t-ZrO$_{2}$:Y (P42/nmc) with 6.25% Y on the cation sublattice and 1.56% charge-compensating V_O on the O sublattice, lattice-matched to the polar phase's (001) plane under -3% biaxial strain, own minimum-energy orientation, cation disorder from a single Zr$_{30}$Y$_{2}$O$_{63}$ SQS; DFT-LDA (remark: not checked against measurements); computed band gap (counting any defect levels): 3.87 eV
yttrium- and germanium-doped Pca2_1 ZrO$_{2}$ with the two dopants on 6.25% and 3.12% of the cation sites respectively and 1.56% of the O sites vacant for charge compensation, fully relaxed, single Zr$_{29}$Y$_{2}$GeO$_{63}$ SQS; r2SCAN+rVV10 (remark: not checked against measurements); computed band gap (counting any defect levels): 4.07 eV
ZrO$_{2}$ (polar orthorhombic Pca2₁) doped with Gd on 6.25% of the cation sublattice and charge-balanced by vacancies on 1.56% of O sites, lattice-matched to the polar phase's (001) plane under +3% biaxial strain, own minimum-energy orientation, cation disorder from a single Zr$_{30}$Gd$_{2}$O$_{63}$ SQS; HSE06 on r2SCAN+rVV10 geometries (remark: not checked against measurements; 4f levels left out); computed band gap (counting any defect levels): 5.01 eV
HfO$_{2}$ + 3.12 at.% Sr (cation basis), orthorhombic Pbca, antipolar, with 1.56% of O sites empty to balance the dopant charge, fully relaxed, single Hf$_{31}$SrO$_{63}$ SQS; DFT-LDA (remark: not checked against measurements); computed band gap (counting any defect levels): 3.95 eV
gadolinium- and cerium-doped Pca2_1 ZrO$_{2}$ with the two dopants on 6.25% and 3.12% of the cation sites respectively and 1.56% of the O sites vacant for charge compensation, fully relaxed, single Zr$_{29}$Gd$_{2}$CeO$_{63}$ SQS; HSE06 hybrid DFT (remark: not checked against measurements; 4f levels left out); computed band gap (counting any defect levels): 3.78 eV
wurtzite AlN with B on 16.7% of the cation sites, (0001) film at -2% biaxial strain, one quasi-random Al40B8N48 cell; HSE06 on r2SCAN+rVV10 geometries (remark: this method missed its lab check); computed band gap (counting any defect levels): 5.97 eV
SrTiO$_{3}$-based perovskite alloy with 1 Ta on the Ti sublattice and 1 N on the O sublattice per 4 formula units, minimum-energy configuration among those examined, symmetry P4, at zero applied stress; HSE06 on r2SCAN+rVV10 geometries (remark: not checked against measurements); computed band gap: 2.99 eV
Pca21-HfO$_{2}$ 90° domain wall (head-to-tail, (101) plane), a twin that exchanges a and c, by the operation (c,b,a); r2SCAN+rVV10 (remark: not checked against measurements); computed band gap (of a single domain, on the supercell's k-mesh): 4.94 eV; computed band gap (with the walls, on the supercell's k-mesh): 4.82 eV; valence band edge relative to a single domain's: 0.03 eV; conduction band edge relative to a single domain's: -0.09 eV; size of the potential step across the wall: 0.18 eV
wurtzite-type ZnO with magnesium substituted on 66.7% of the cation sites, ε = +2% (biaxial), (0001) film, Mg$_{32}$Zn$_{16}$O$_{48}$ SQS supercell, collective wurtzite-to-wurtzite inversion via the layered-hexagonal geometry; HSE06 on r2SCAN+rVV10 geometries; computed band gap (at the transition state): 4.14 eV
wurtzite-type Ga$_{0.75}$Sc$_{0.25}$N with lanthanum substituted on 8.33% of the cation sites, fully relaxed, single Ga$_{32}$Sc$_{12}$La$_{4}$N$_{48}$ SQS; HSE06 hybrid DFT (remark: this method missed its lab check); computed band gap (counting any defect levels): 3.05 eV
sphalerite-type GaN with Zn and Ta occupying 33.3% and 16.7% of the cation sublattice, respectively, fully relaxed, single Ga$_{24}$Zn$_{16}$Ta$_{8}$N$_{48}$ SQS; HSE06 on r2SCAN+rVV10 geometries (remark: this method missed its lab check); computed band gap (counting any defect levels): 1.74 eV
(10$\bar{1}$0) 180° domain wall in R3c LiNbO$_{3}$, X wall, +2% biaxial strain perpendicular to the polar axis; HSE06 on r2SCAN+rVV10 geometries (remark: not checked against measurements); computed band gap (of a single domain, on the supercell's k-mesh): 4.97 eV; computed band gap (with the walls, on the supercell's k-mesh): 4.11 eV; valence band edge relative to a single domain's: 0.18 eV; conduction band edge relative to a single domain's: -0.68 eV
GaN in the flat-layer P6_3/mmc-type hexagonal structure (planarity imposed), 33.3% of cation sites occupied by La, fully relaxed, single Ga$_{32}$La$_{16}$N$_{48}$ SQS; DFT-LDA (remark: the same calculation in HSE06 missed its lab check); computed band gap (counting any defect levels): 0.96 eV
t-HfO$_{2}$:Nd (P42/nmc) with 18.8% Nd on the cation sublattice and 4.69% charge-compensating V_O on the O sublattice, fully relaxed, single Hf$_{26}$Nd$_{6}$O$_{61}$ SQS; HSE06 on r2SCAN+rVV10 geometries (remark: not checked against measurements; the tetragonal cell is distorted, and is tetragonal only on average; nearer to cubic than to tetragonal; 4f levels left out); computed band gap (counting any defect levels): 5.60 eV
zinc blende Al0.75Sc0.25N with Zn on 8.33% of the cation sites and O on 8.33% of the anion sites, stress-free, one quasi-random Al32Sc12Zn4N44O4 cell; HSE06 on r2SCAN+rVV10 geometries (remark: this method missed its lab check); computed band gap (counting any defect levels): 3.86 eV
ZrO$_{2}$ + 3.12 at.% Ba (cation basis), orthorhombic Pbca, antipolar, with 1.56% of O sites empty to balance the dopant charge, lattice-matched to the polar phase's (111) plane under -3% biaxial strain, own minimum-energy orientation, cation disorder from a single Zr$_{31}$BaO$_{63}$ SQS; HSE06 on r2SCAN+rVV10 geometries (remark: not checked against measurements); computed band gap (counting any defect levels): 5.31 eV
Ge-doped wurtzite AlN with Ge on 6.25% of cation sites and charge-compensating vacancies on 2.08% of cation sites, zero external stress, single Al$_{44}$Ge$_{3}$N$_{48}$ SQS cell, concerted ferroelectric switching via layered hexagonal geometry; HSE06 on r2SCAN+rVV10 geometries; computed band gap (at the transition state): 4.17 eV
AlN (wurtzite, P6_3mc), +2% biaxial strain in the (0001) plane of the film; DFT (PBEsol) (remark: the same calculation in HSE06 missed its lab check); computed band gap: 3.71 eV
antipolar orthorhombic (Pbca) Hf0.5Zr0.5O2 with In on 3.12% of the cation sites and Ta on 3.12% of the cation sites, stress-free, one quasi-random Hf15Zr15InTaO64 cell; HSE06 on r2SCAN+rVV10 geometries (remark: not checked against measurements); computed band gap (counting any defect levels): 5.35 eV
a bilayer of α-In2Se3 (fourfold side down) on α-In2Se3 (fourfold side up) in AcBbA BcCaB stacking, under a vertical pressure of 2 GPa, sites lettered from the bottom, anions in capitals; HSE06 on r2SCAN+rVV10 geometries (remark: not checked against measurements; a layer's own planes slip at some shifts, so it may keep its form only by symmetry); computed band gap: 1.29 eV
rutile TiO2 with 1 Ga for Ti and 1 Ta for Ti in 16 formula units, lowest arrangement found, stress-free, space group Fmmm; HSE06 on r2SCAN+rVV10 geometries (remark: not checked against measurements); computed band gap: 3.44 eV
Gd/Ta co-substituted Pca2₁ Hf$_{0.5}$Zr$_{0.5}$O$_{2}$ (Gd on 6.25% of cation sites, Ta on 6.25% of cation sites), fully relaxed, one Hf$_{14}$Zr$_{14}$Gd$_{2}$Ta$_{2}$O$_{64}$ SQS, uniform shift-across (SA) switching path through Pbcm, O passing through the cation planes; HSE06 on r2SCAN+rVV10 geometries (remark: 4f levels left out); computed band gap (at the transition state): 5.22 eV
(La, Ta)-codoped t-HfO$_{2}$ (P42/nmc) with dopants on 6.25% and 6.25% of cation sites, respectively, lattice-matched to the polar phase's (001) plane under 0% biaxial strain, own minimum-energy orientation, cation disorder from a single Hf$_{28}$La$_{2}$Ta$_{2}$O$_{64}$ SQS; HSE06 on r2SCAN+rVV10 geometries (remark: not checked against measurements; the tetragonal cell is distorted, and is tetragonal only on average); computed band gap (counting any defect levels): 5.59 eV
magnesium and molybdenum co-doped AlN, rocksalt phase, at 25% and 8.33% of the cation sites, respectively, fully relaxed, single Al$_{32}$Mg$_{12}$Mo$_{4}$N$_{48}$ SQS; HSE06 on r2SCAN+rVV10 geometries (remark: this method missed its lab check); computed band gap (counting any defect levels): 1.54 eV
ZrO$_{2}$ in the monoclinic P21/c phase with cation-site fractions of 6.25% La and 3.12% Ce and a compensating O-site vacancy fraction of 1.56%, fully relaxed, single Zr$_{29}$La$_{2}$CeO$_{63}$ SQS; HSE06 on r2SCAN+rVV10 geometries (remark: not checked against measurements); computed band gap (counting any defect levels): 3.65 eV
tetragonal (P42/nmc) Hf0.75Zr0.25O2, stress-free, one quasi-random Hf24Zr8O64 cell; HSE06 hybrid DFT; computed band gap: 6.12 eV
polar orthorhombic (Pca21) Hf0.5Zr0.5O2, (101) film at +2% biaxial strain, one quasi-random Hf16Zr16O64 cell; DFT (PBEsol) (remark: not checked against measurements); computed band gap: 3.95 eV
polar orthorhombic (Pca21) ZrO$_{2}$ with Ti on 6.25% of the cation sites, lattice-matched to the polar phase's (001) plane under +1% biaxial strain, own minimum-energy orientation, cation disorder from a single Zr$_{30}$Ti$_{2}$O$_{64}$ SQS; DFT (PBEsol) (remark: not checked against measurements); computed band gap (counting any defect levels): 3.05 eV
single ZrS$_{2}$ sheet on a polar monolayer Ga$_{2}$Se$_{3}$ substrate of the α-In$_{2}$Se$_{3}$ structure type, cells: 1×1 on 1×1, strained to fit: polar layer, polar-layer dipole: away from ZrS$_{2}$, contact side: sixfold (CN = 6); HSE06 on r2SCAN+rVV10 geometries (remark: not checked against measurements); computed band gap: 1.29 eV
wurtzite-type GaN with scandium substituted on 8.33% of the cation sites, zero external stress, single Ga$_{44}$Sc$_{4}$N$_{48}$ SQS cell, concerted ferroelectric switching via layered hexagonal geometry; HSE06 on r2SCAN+rVV10 geometries; computed band gap (at the transition state): 2.78 eV
anatase TiO2 with 1 Hf for Ti in 8 formula units, (001) film at +2% biaxial strain, space group P2; HSE06 on r2SCAN+rVV10 geometries (remark: not checked against measurements); computed band gap: 3.63 eV
orthorhombic Pca2₁ ZrO$_{2}$, epitaxially strained to the (111) plane of the polar phase at +1% biaxial strain, in its own lowest-energy orientation; r2SCAN meta-GGA (remark: not checked against measurements); computed band gap: 4.39 eV